DFT results

the polar Pca2₁ phase of ZrO2 with 6.25 cat.% Ba and compensating vacancies on 3.12% of O sites (single-domain (111) epitaxial film at 0% in-plane biaxial strain, single Zr30Ba2O62 SQS, 1 ∥ long axis, 3 ∥ polarization defined relative to the fluorite phase) was studied in PBEsol (remark: not checked against measurements), where its clamped-film piezoelectric coefficient d33,f along the film normal equals -5.37 pm/V. Within rev-vdW-DF2, solid Ga2(NEt2)2(tBu)Cl3 (molecular crystal, space group P21/c, 4 formula units per primitive cell) is found to have a ρ of 1.582 g cm⁻³ and a unit-cell length along the unique axis of 12.010 angstrom.